aqueous cleavage of the Si-Ge bond of Si(OSiH3)(GeH3)2-GeH3 (a cluster model of SiGe under its native oxide) by F⁻, 1 M etchant, 3 more waters treated explicitly, associative channel / ωB97M-V/SMD//B3LYP-D4 (remark: this method missed its lab check; no saddle was found, so a constrained structure stands in for it) / electronic energy of TS2 (Si-Ge bond cleavage) relative to the separated reactants: -19.2 kJ/mol
aqueous-phase Si–Cl scission of SiH₃-Cl by HF, 1 M etchant, 3 more waters treated explicitly, associative channel / ωB97M-V/SMD//B3LYP-D4 (remark: this method missed its lab check; no saddle was found, so a constrained structure stands in for it) / electronic energy of TS2 (Si-Cl bond cleavage) relative to the separated reactants: -2.3 kJ/mol
HF-induced splitting of Si(GeH₃)(OH)₂-GeH₃ (SiGe model cluster) at its Si–Ge bond under aqueous conditions, 1 M etchant, 3 more waters treated explicitly, associative channel / ωB97M-V/SMD//B3LYP-D4 (remark: this method missed its lab check; the vibrations don't confirm a saddle) / electronic energy of TS2 (Si-Ge bond cleavage) relative to the separated reactants: -2.0 kJ/mol
the aqueous cleavage of the Mo-O bond of MoO2(OH)-OMoO2OH (a cluster model of MoO3) by NH3, 3 further explicit waters, etchant at 1 mol/L, a path on which the metal first binds the new group / ωB97M-V/SMD//B3LYP-D4 (remark: this method missed its lab check; the vibrations don't confirm a saddle; includes the metal's uptake of water; the metal may hold too few waters; forms with a further bridge, which can be much lower, were left out) / electronic energy of TS2 (Mo-O bond cleavage) relative to the separated reactants: -76.5 kJ/mol